* standard-density a-SiO2 network prepared by the bond-switch technique, reaction Si-O + H2O → Si-OH + H-O of one molecule with one Si-O bond, at one 1.63 Å bond picked for a low transition state, with the attacked Si bonded to 4 O, and the leaving O to 2 Si at an angle of 130° to the bond: r2SCAN+rVV10 (remark: the glass is a bond-switching model) zero-point energy correction to the pre-reaction complex energy (relative to the free gas and the empty glass) 0.13 eV, ΔE_ZPE at the TS (vs. free gas + empty glass) 0.01 eV, zero-point vibrational energy correction to the reaction energy (isolated molecule and bare glass as reactants) 0.11 eV